Computed values

[PBEsol] Bi4S3Te3, sheet, +1.6% biaxial strain in its plane: mean distance to the closest neighbouring atom = 2.855 Å, thickness t measured between outermost atomic centres = 7.651 Å, shortest bond length from S to its first coordination sphere = 2.706 Å, longest S–neighbour distance in the first coordination sphere = 3.192 Å
[PET-OMat-S (machine-learned potential)] IrNiGeSi [Pmc21], +1.2% uniaxial strain along [001]: V/N = 14.1 Å³/atom
[SCAN] InScNAs [P3m1] (remark: doubtful: it includes the strain energy of another functional's geometry): formation energy per atom = -0.75 eV/atom
[HSE06@PBE] In2GaAlO6 [Cm], -2.4% biaxial strain in the (100) plane: calculated minimum direct band gap = 3.484 eV